- ordered In0.5Ga0.5P0.5As0.5 in P222_1: DFT-HSE06 bulk modulus B 64 GPa
- SrMoNiP2 in I-4m2: PET-OMat-S (machine-learned potential) bulk modulus B 81 GPa
- Zr3PtRhPdAlIn2 in Pm: MACE-MPA-0 (machine-learned potential) bulk modulus B 116 GPa
- Sc4AsTe3Se in Cm: PET-OMAD-S (machine-learned potential) bulk modulus B 57 GPa
- ordered Ba1.5Ca0.5Pt3Cu in R3m: DFT-PBEsol bulk modulus B 112 GPa
- SrZn2Al5 in Immm: MACE-MPA-0 (machine-learned potential) bulk modulus B 61 GPa
- Ca4GeTeSe4 in I4/m: PET-OMAD-S (machine-learned potential) bulk modulus B 49 GPa
- MnAl3 in Fmmm: DFT-r2SCAN bulk modulus B 121 GPa
- V2CuGa in P2_1/m: DFT-PBEsol bulk modulus B 163 GPa
- CuMnGaSeS2 in P1: PET-OMat-S (machine-learned potential) (remark: not the ground state) bulk modulus B 65 GPa
- Sr4Au2N in I4/mmm: SevenNet-0 (machine-learned potential) bulk modulus B 32 GPa
- Hf2Zr6ON in Fm-3m: DFT-PBEsol bulk modulus B 144 GPa
- Ni4Zn3Ge in I4/mmm: MACE-MPA-0 (machine-learned potential) bulk modulus B 146 GPa
- Ta2AuAl in P4/mmm: DFT-PBEsol bulk modulus B 191 GPa
- SrZrSb2O8 in Cmmm: SevenNet-l3i5+D3(BJ) (machine-learned potential) bulk modulus B 156 GPa
- Hf5NbB4 in P4/m: PET-OMat-S (machine-learned potential) bulk modulus B 166 GPa
- TaWS4 in Pmma: r2SCAN+D3(BJ) bulk modulus B 60 GPa
- InAl2P2As in Imm2: PET-OMAD-S (machine-learned potential) bulk modulus B 72 GPa
- Cr3CoTe8 in C2/m: rVV10 bulk modulus B 41 GPa
- TaNb6Co6 in R-3m: DFT-PBEsol bulk modulus B 234 GPa
- MgAl2B6 in P6/mmm: DFT-PBEsol bulk modulus B 185 GPa
- TaCrAlC in P6_3mc: DFT-PBEsol bulk modulus B 197 GPa
- Co2Cu4AgAl in Pmm2: MACE-MPA-0 (machine-learned potential) bulk modulus B 130 GPa
- VCu4Ru4 in I4/mmm: MACE-MPA-0 (machine-learned potential) bulk modulus B 201 GPa